DFT results

| crystal | symmetry | theory | result |
|---|---|---|---|
| Cl6InK2Na | P2_1/c | r²SCAN + SOC | valence spin splitting 0.00 meV; valence spin splitting coefficient α 0.00 eV Å; conduction spin splitting 0.00 meV; conduction spin splitting coefficient α 0.00 eV Å |
| C12H13N3O6 | P2_1 | r²SCAN + SOC | valence spin splitting 0.00 meV; conduction spin splitting 0.00 meV |